Calculated properties

formula & space group & system & method & remark & result \\
\hline
NiCu$_{2}$Al$_{2}$ & - & (010) film, about 7 Å thick ({001} on the underlying tetragonal axes) & PBEsol & - & cell parameter a 5.839 Å; b lattice parameter 8.193 Å; mean NN distance 2.465 Å; geometric thickness (center to center of the outermost atoms) 5.318 Å \\
SrH$_{4}$N$_{2}$ & Fddd & Rb incorporated on the Sr sublattice, 1 in 4 & LAK & - & maximum local spin moment 0.122 μ_B \\
Al$_{7}$PSb$_{6}$ & I$\bar{4}$m2 & neutral Al vacancy defect (site 1 of 4), 28-atom cell & LDA (VWN) & - & calculated largest gap near E$_{F}$ 0.362 eV; calculated gap between the highest occupied and lowest unoccupied levels 0.000 eV \\
Hf$_{2}$Nb$_{4}$CN$_{5}$ & P3m1 & neutral Nb vacancy defect (site 4 of 4), 48-atom cell, from the pure elements & rMS-RPBEl & doubtful: it includes the strain energy of another functional's geometry & energy of formation 2.45 eV \\
(010)-oriented MgZnSe$_{2}$ surface & Pna2$_{1}$ & 8.2 Å film & PBEsol & - & ionization potential (IP) 6.11 eV \\
(101)-oriented La$_{6}$Sn$_{3}$O$_{2}$ surface & I4/mmm & 14.3 Å film & r2SCAN & - & specific surface energy 0.82 J m-2 \\
MnFe$_{6}$Ge$_{6}$ & P6/mmm & Ga incorporated on the Ge sublattice (site 1 of 3), 5.56% Ga & v2-sregTM & - & average DOS within approximately ±0.4 eV of the Fermi level 0.609 states/eV per atom; spin polarization around the Fermi energy -30.80 %; total spin magnetic moment of the cell 44 μ_B; maximum local spin moment 3.634 μ_B \\
CoPS & Pca2$_{1}$ & Fe incorporated on the Co sublattice, 1 in 8 & r²SCAN+rVV10 & - & total spin magnetic moment of the cell 1 μ_B; maximum local spin moment 1.191 μ_B \\
Sn3SiS4Te4 & P1 & - & rev-vdW-DF2 & - & strong-absorption edge at α = 10 × 10⁴ cm⁻¹ 1.267 eV; R(589 nm) 35.68 %; n(589 nm) 3.344; optical constant k at λ = 589 nm 1.387; n(193 nm) 1.674; optical constant k at λ = 193 nm 1.826 \\
(110)-oriented Au$_{8}$Ag$_{3}$Ga$_{2}$ surface & Cmmm & 7.0 Å film & PBEsol & doubtful & average DOS within approximately ±0.2 eV of the Fermi level 0.269 states/eV per atom \\
BaRhIrSn$_{2}$ & I$\bar{4}$m2 & K incorporated on the Ba sublattice, 1 in 5 & HSE06 & - & ΔE$_{sub}$ 1.53 eV \\
ZrNbPd$_{12}$Sb$_{2}$ & I4/mmm & - & HSEsol & - & calculated E$_{g}$ 0.00 eV \\